DFT results

[r2SCAN+rVV10] cluster of 5 In atoms on the bare TiC(100) surface, most stable structure located, not reacted with the substrate (remark: this method missed its lab check; a larger cell may hold a lower, longer shape): binding energy per atom against isolated adatoms (positive if bound) = 0.41 eV, energy to detach one atom as an isolated adatom = 0.60 eV, binding energy per atom against free atoms (positive if bound) = 2.71 eV, energy to split into adsorbed clusters of 3 and 2 atoms = 1.38 eV